Simulation summary

| Compound | Symmetry | Case | Functional | Remark | Isotropic hyperfine coupling constant of ⁶⁷Zn [MHz] | ⁶⁷Zn dipolar hyperfine coupling T (A∥ = a_iso + 2T) [MHz] |
|---|---|---|---|---|---|---|
| InGaZnO4 (indium gallium zinc oxide) | P2/m | Tc replacing Ga, Ga and Zn ordered in rows, charge +2, spin 1, about Cs symmetry, nucleus: Zn with 4 O at 1.93 to 2.05 Å, 3.29 Å from the atom with the most spin, mean of 2 alike | DD-PBE0 on HSE06 geometries | the isotropic part lacks core polarization | 3.72 | 0.24 |
| zincite (zinc monoxide) | - | N at an interstitial site, charge +1, spin 1, about Cs symmetry, nucleus: Zn with 4 O at 1.91 to 2.11 Å, 2.81 Å from the atom with the most spin | PBEsol on HSE06 geometries | the isotropic part lacks core polarization | 4.75 | 1.39 |
| β-Ga2O3 | C2/m | Zn on Ga's site, charge +1, spin 1, on the Ga site with 4 O at a mean 1.84 Å, about Cs symmetry, nucleus: Zn with 4 O at 1.85 to 2.01 Å, part of the defect, 2.01 Å from the atom with the most spin | r2SCAN on HSE06 geometries | the isotropic part lacks core polarization | -12.9 | 1.24 |
| diamond cubic elemental silicon | - | substitutional Zn impurity next to a substitutional C impurity, charge 0, spin 1, about C3v symmetry, nucleus: Zn with 1 C at 2.08 Å and 3 Si at 2.55 to 2.56 Å, part of the defect, 2.55 Å from the atom with the most spin | PBEsol on HSE06 geometries | the isotropic part lacks core polarization | -5.67 | -2.83 |